Simulation summary

N12 run on SrTiIrAl in F-43m finished: elastic constant C44 = 11.38 GPa, Poisson's ratio (Hill average) = 0.417
PET-OMat-S (machine-learned potential) run on Hf4CoNi3Ge4 in I-42m finished: elastic constant C44 = 80.77 GPa, Poisson's ratio (Hill average) = 0.277, longitudinal speed of sound in a polycrystal = 4.797 km/s, transverse speed of sound in a polycrystal = 2.663 km/s, elastic Debye temperature = 353.2 K
MACE-MPA-0 (machine-learned potential) run on RhCo3Ni2Ga6 in I4/mmm, lattice fixed to that of RhCo3Ni2Al6 finished: elastic constant C44 = 97.99 GPa, Poisson's ratio (Hill average) = 0.366, longitudinal speed of sound in a polycrystal = 5.502 km/s, transverse speed of sound in a polycrystal = 2.533 km/s, elastic Debye temperature = 370.0 K
SG4 run on Ga4Al2As3Bi3 in P3m1 finished: elastic constant C44 = 22.40 GPa, Poisson's ratio (Hill average) = 0.305, longitudinal speed of sound in a polycrystal = 3.736 km/s, transverse speed of sound in a polycrystal = 1.979 km/s, elastic Debye temperature = 219.7 K
PET-OMat-S (machine-learned potential) run on YCrNi6 in P4/mmm finished: elastic constant C44 = 75.70 GPa, Poisson's ratio (Hill average) = 0.300, longitudinal speed of sound in a polycrystal = 5.362 km/s, transverse speed of sound in a polycrystal = 2.866 km/s, elastic Debye temperature = 409.4 K
r²SCAN run on SrAuS2 in R-3m (remark: doubtful: the cell's symmetry or starting geometry may have kept it from a lower structure) finished: elastic constant C44 = -1.95 GPa
PET-MAD-S 1.6 (machine-learned potential) run on Rb3SiH7 in P4/mbm finished: elastic constant C44 = 8.05 GPa, Poisson's ratio (Hill average) = 0.290, longitudinal speed of sound in a polycrystal = 3.233 km/s, transverse speed of sound in a polycrystal = 1.757 km/s, elastic Debye temperature = 232.6 K
PET-MAD-S 1.6 (machine-learned potential) run on Au5Cu3 in I4mm finished: elastic constant C44 = 41.55 GPa, Poisson's ratio (Hill average) = 0.384, longitudinal speed of sound in a polycrystal = 3.314 km/s, transverse speed of sound in a polycrystal = 1.438 km/s, elastic Debye temperature = 193.9 K
MACE-MPA-0 (machine-learned potential) run on Be2SnGeAs4 in I-4 finished: elastic constant C44 = 44.76 GPa, Poisson's ratio (Hill average) = 0.267, longitudinal speed of sound in a polycrystal = 4.778 km/s, transverse speed of sound in a polycrystal = 2.695 km/s, elastic Debye temperature = 321.1 K
r²SCAN run on ScAgCd2 in Fm-3m finished: elastic constant C44 = 58.45 GPa, Poisson's ratio (Hill average) = 0.353
PET-OMat-S (machine-learned potential) run on Ti2Nb3Co5 in P4/mmm, lattice fixed to that of Ti2Nb3Ru5 finished: elastic constant C44 = 51.83 GPa, Poisson's ratio (Hill average) = 0.395, longitudinal speed of sound in a polycrystal = 4.481 km/s, transverse speed of sound in a polycrystal = 1.869 km/s, elastic Debye temperature = 252.6 K
SevenNet-l3i5 (machine-learned potential) run on lithium hexachloroniobate (LiNbCl6) in R-3 finished: elastic constant C44 = 7.42 GPa, Poisson's ratio (Hill average) = 0.200, longitudinal speed of sound in a polycrystal = 2.778 km/s, transverse speed of sound in a polycrystal = 1.701 km/s, elastic Debye temperature = 188.8 K